First-principles data

| Formula | Case | Method | Remark | Indium-115 quadrupolar coupling C_Q [MHz] | Electric field gradient asymmetry parameter |
|---|---|---|---|---|---|
| amorphous In2O3 | In atom (bonded to 5 O at 2.08 to 2.17 Å), melt-quench model no. 2, without defects | DFT-r2SCAN | such values missed their lab check, which had only other elements; a learned potential made the glass | 204 | 0.42 |